Computed values

[r2SCAN+SOC] RhBi4 (P4/nbm), (110) surface, 6.6 Å film: work function φ = 3.9 eV
[HSE06] hexagonal Eu1 P1 Pd1 (P6_3/mmc), (11-20) facet, 4.1 Å thick film: work function φ = 3.6 eV
[vdW-DF-C09] Ag5 Au4 In1, film, in (100) orientation,, approximately 7 Å thick, indexed in the ordered unit cell, with Pt on the outermost Ag sites (remark: doubtful): work function φ = 5.1 eV
[HSEsol] hexagonal Ga1 Pd1 Sc1 (P-6m2), (11-20) facet, 10.9 Å thick film: work function φ = 4.4 eV